Simulation summary

crystal & system & functional & remark & result \\
\hline
an O vacancy near the interface of nitrided SiO2 on 4H-SiC(11-20) & 2.0 Å into the amorphous SiO2 from interface 1, at a site bonded to 2 Si & HISS & one site in one model; the same calculation in HSE06 missed its lab check & trap energy ET − EV for the +2/0 transition, with EV of 4H-SiC 0.16 eV \\
vanadium on Zr's site in free-standing monolayer ZrNCl (β) & - & hybrid DFT (HSE06) & a hybrid suits the metal reservoir poorly; not checked against measurements & formation energy when neutral (from bcc V and hcp Zr) 2.88 eV \\